Calculated properties

Cl diffusion along the Σ17 (410)[001] symmetric tilt grain boundary in fcc Cu; PBEsol (remark: the same calculation in r2SCAN missed its lab check); Em of the substitutional Cl–Cu vacancy pair along [001]: 1.18 eV; Em of the substitutional Cl–Cu vacancy pair along [1-40]: 1.68 eV; Cl interstitial/interstitialcy migration energy, [1-40] direction: 1.29 eV